When an O vacancy in the near-interface region of SiO<sub>2</sub> on polar-face 4H-SiC (depth 5.0 Å from interface 1 into amorphous SiO<sub>2</sub>, 4H-SiC Si face (0001), site bonded to 2 Si) is calculated with HISS (remark: one site in one model; the same calculation in HSE06 missed its lab check), the transition level above valence band of 4H-SiC (+2/0) is 0.39 eV. We ran LAK on r²SCAN geometries on an O atom (bonded to 2 In, 1 Ga and 1 Zn; to 2 In and 1 Ga without the defect; 2.76 Å from the defect) at an O vacancy (charge 0; the missing O was bonded to 3 In and 1 Zn; nearest metals In at 1.8 Å, Zn at 1.8 Å, In at 2.5 Å, In at 3.1 Å and Zn at 3.6 Å) in amorphous 4:2:3 indium-gallium-zinc oxide (remark: such values missed their lab check; a learned potential made the glass) and found that its quadrupole coupling C_Q of ¹⁷O is 2.66 MHz. When monoclinic (P21/c) HfO2 with Mg on 6.25% of the cation sites and compensating vacancies on 3.12% of the O sites (clamped to the polar phase's (001) plane at 0% biaxial strain, in its own lowest orientation, one quasi-random Hf30Mg2O62 cell) is calculated with r²SCAN+rVV10, the volume per cation site is 33.99 Å³ and the mean in-plane stress (positive if tensile) is -0.6 GPa. We ran r²SCAN-D4/SMD//B3LYP-D4 on H<sub>2</sub>PO<sub>4</sub>⁻-assisted hydrolysis of the Si–N bond in Si(NHSiH<sub>3</sub>)<sub>2</sub>F-NHSiH<sub>3</sub> (a silicon nitride cluster model) in aqueous solution (3 additional explicit H₂O, etchant at 1 mol L⁻¹, associative reaction path) (remark: this method missed its lab check) and found that its Gibbs energy of the third intermediate relative to the separated reactants (adduct, 25 °C) is 1.5 kJ/mol, its Gibbs energy of the fourth intermediate relative to the separated reactants (adduct, 25 °C) is 6.6 kJ/mol, its Gibbs energy of the fourth transition state relative to the separated reactants (Si-N breaks, 25 °C) is 11.8 kJ/mol and its Gibbs energy of the product complex relative to the separated reactants (25 °C) is -8.3 kJ/mol. We ran r²SCAN+rVV10//rev-vdW-DF2 on NHNH* → NHN* + H* on Cu(111) (remark: not checked against measurements) and found that its reaction energy (each species adsorbed separately) is 0.41 eV. We ran rev-vdW-DF2 on r²SCAN+rVV10 geometries on one CO2 molecule in a-C:H with a hydrogen content of 36 at.% (simulation cell C<sub>96</sub>H<sub>54</sub>) (lowest-energy site in one cell, centered 2.44 Å from the nearest atom of the pristine glass, shortest contact O–H 2.48 Å) (remark: not checked against measurements; the glass is a bond-switching model; for the intact gas, which may also react with the glass) and found that its solution energy (from the free gas, negative if bound) is -0.37 eV. We ran DFT-PBEsol on La- and Cl-doped o-ZrO<sub>2</sub> (Pca2₁), La on 3.12% of cation sites and Cl on 1.56% of anion sites (zero external stress, random alloy modelled by one Zr<sub>31</sub>LaO<sub>63</sub>Cl SQS) (remark: not checked against measurements) and found that its lattice constant a is 5.288 Å, its lattice constant b is 5.087 Å and its lattice constant c is 5.100 Å. When an O atom (bonded to 3 Ga; 3.67 Å from the defect) at an O vacancy (charge +2; the missing O was bonded to 3 Ga; nearest metals Ga at 2.0 Å, Ga at 2.1 Å, Ga at 2.7 Å, Ga at 3.0 Å and Ga at 3.0 Å) in a-Ga<sub>2</sub>O<sub>3</sub> is calculated with LAK on r²SCAN geometries (remark: such values missed their lab check; a learned potential made the glass), the quadrupole coupling C_Q of ¹⁷O is 2.79 MHz. When the Ta interstitial in β-Si<sub>3</sub>N<sub>4</sub> (ground-state configuration in each charge state) is calculated with DFT-HSE06 (remark: the supercell may bias an open shell's anisotropy; not checked against measurements), the lowest principal value of the elastic dipole (positive if it expands the crystal) (charge +1, Fermi level at the valence band top) is 0.4 eV, the middle principal value of the elastic dipole (positive if it expands the crystal) (charge +1, Fermi level at the valence band top) is 7.1 eV and the highest principal value of the elastic dipole (positive if it expands the crystal) (charge +1, Fermi level at the valence band top) is 10.7 eV. When In-doped wurtzite AlN with In on 16.7% of cation sites ((0001) film, biaxial strain ε = +3%, one quasi-random cation arrangement in an Al<sub>40</sub>In<sub>8</sub>N<sub>48</sub> cell) is calculated with DFT-r2SCAN (remark: not checked against measurements), the lattice constant a is 3.272 Å and the lattice constant c is 5.015 Å. We ran rev-vdW-DF2 on the reaction IrO(cod)* → Ir(cod)* + O* on Ir(111) (cod: 1,5-cyclooctadiene) (remark: this method puts whole depositions too far uphill) and found that its reaction energy (each species adsorbed separately) is -0.28 eV. When the hydrolysis of the Si–F bond of Si(OH)<sub>3</sub>-F in water (in pure water, 3 extra waters treated explicitly, associative pathway other than the most favorable one found) is calculated with ωB97M-V/SMD//B3LYP-D4 (remark: this method missed its lab check), the Gibbs energy barrier at 25 °C (largest rise from the reactants or any minimum reached first) is 78.0 kJ/mol. We ran r²SCAN-D4//ωB97X-D3(BJ) on the gas-phase dissociative ionization e⁻ + GeH3(NHMe) → GeH2(NHMe)⁺ + H + 2 e⁻ (remark: not checked against measurements) and found that its thermochemical threshold energy at 0 K is 9.95 eV. We ran BEEF-vdW on rev-vdW-DF2 geometries on an ordered monolayer of the thiol C11H24S (R-SH → RS* + ½ H2, R = undecyl) on (111) face of bare silver (remark: this kind of calculation missed its lab check; without the metal adatoms that real thiolates bind) and found that its packing density with the lowest energy per molecule (out of 3.97, 4.63 and 5.56) is 4.63 molecules/nm². We ran r²SCAN with semicore states on an O atom (bonded to 1 In and 2 Zn at 1.89 to 2.09 Å) in amorphous InGaZnO<sub>4</sub> quenched at 270 K/ps (pristine, quenched model 2) (remark: such values missed their lab check; a learned potential made the glass) and found that its quadrupole coupling C_Q of ¹⁷O is 1.73 MHz. When a Zn atom (neighbours O at 1.92, 1.94 and 2.21 Å; H at 1.65 Å; nearest metal Zn at 2.93 Å; 1.65 Å from the defect) at an O vacancy holding one H (charge 0; as H on metal; the missing O was bonded to 1 In, 1 Ga and 1 Zn; nearest metals Zn at 1.9 Å, In at 2.2 Å, Ga at 2.9 Å, Zn at 3.3 Å and Zn at 3.7 Å) in amorphous 1:3:2 indium-gallium-zinc oxide is calculated with DFT-r2SCAN (remark: not checked against measurements; a learned potential made the glass; the isotropic part lacks core polarization; this form is never the stable one in HSE06), the isotropic ⁶⁷Zn hyperfine coupling is 66.1 MHz, the principal ⁶⁷Zn hyperfine value (smallest in size) is 62.3 MHz, the principal ⁶⁷Zn hyperfine value (middle in size) is 63.9 MHz and the principal ⁶⁷Zn hyperfine value (largest in size) is 72.2 MHz. We ran r²SCAN-D4//ωB97X-D3(BJ) on the gas-phase ligand exchange Rh(Me-amd)(CO)2 + BH3 → RhH(CO)2 + BH2N(C(CH3)(NCH3))(CH3) (Me-amd: N,N'-dimethylacetamidinate) (remark: not checked against measurements) and found that its reaction enthalpy at 298 K is -1.5 kJ/mol. We ran harmonic transition-state theory on rev-vdW-DF2 on the reaction CH3CH2CH2C* → CH3CH2CHC* + H* on Si-terminated NbSi2(10-12) (remark: this method missed its lab check on barriers) and found that its log10 of the forward rate constant in s⁻¹ (200 °C) is 5.7, its log10 of the forward rate constant in s⁻¹ (300 °C) is 6.9, its log10 of the forward rate constant in s⁻¹ (400 °C) is 7.8 and its log10 of the backward rate constant in s⁻¹ (300 °C, per site at unit coverages) is 5.6. When a self-standing TiO<sub>2</sub>(010) film of 2 cationic layers derived from the bulk brookite structure (hkl relative to a 9.2 Å × 5.4 Å × 5.1 Å cell, unpassivated) is calculated with r²SCAN+rVV10 (remark: not checked against measurements; the film left that phase as it relaxed, and what it became depends on the search; the k-mesh can miss a band edge), the ionisation energy (mean of both faces) is 8.59 eV, the electron affinity (mean of both faces) is 4.70 eV and the calculated band gap (counting any surface states) is 3.89 eV. When C<sub>2</sub>H<sub>2</sub>* decomposition to 2 CH* over silicon-terminated TiSi(210) (axis convention b < c < a) is calculated with optB88-vdW//rev-vdW-DF2 (remark: not checked against measurements), the reaction energy (each species adsorbed separately) is 0.38 eV. We ran DFT-HSE06 on B on Ga's site next to O on N's site in wurtzite GaN in P63mc (in its lowest form at each charge) (remark: not checked against measurements) and found that its relaxation volume (charge +1, Fermi level at the valence band top) is -8.4 Å³, its relaxation volume (charge +1, Fermi level at the conduction band bottom) is -2.3 Å³, its slope of the formation energy with tensile biaxial strain in the (001) plane (charge +1, Fermi level at the valence band top) is 79 meV/%, its slope of the formation energy with tensile strain under uniaxial stress along [100] (charge +1, Fermi level at the valence band top, minimum over orientations) is -12 meV/% and its slope of the formation energy with tensile strain under uniaxial stress along [100] (charge +1, Fermi level at the valence band top, maximum over orientations) is 104 meV/%. We ran ωB97X-D3(BJ) on the gas-phase reaction Hf(CH3CH(CH3)O)4 + SiH3OH → Hf(CH3CH(CH3)O)3(OSiH3) + CH3CH(CH3)OH (second reactant: a molecular model of a lone silanol, in its smallest model; surface modeled: silica) and found that its Hf-O distance (reacting bond in the first reactant) is 1.94 Å, its Hf-O Mayer bond order (reacting bond in the first reactant) is 1.00, its Hirshfeld charge on the Hf in the first reactant is 0.82 e, its H-O distance (reacting bond in the second reactant) is 0.96 Å and its H-O Mayer bond order (reacting bond in the second reactant) is 0.94. We ran DFT-PBEsol on S at the coincidence interface of Mo(110) with Si-terminated 3C-SiC(111) (one solute atom per 0.84 nm², matched at 6:5 surface cells, rotated by 19.5°, SiC strained by 2.3% and 0.2%) (remark: the same calculation in r2SCAN missed its lab check; an idealized interface, with no sites tried inside the SiC) and found that its Rice-Wang change in the work of separation per solute atom (negative if embrittling) (solute on the Mo fracture surface) is -2.49 eV. We ran r²SCAN+rVV10 on polar orthorhombic (Pca21) HfO<sub>2</sub> with Ti on 6.25% of the cation sites ((111) film, biaxial strain ε = -2%, one quasi-random cation arrangement in a Hf<sub>30</sub>Ti<sub>2</sub>O<sub>64</sub> cell) (remark: not checked against measurements) and found that its calculated band gap (counting any defect levels) is 3.45 eV.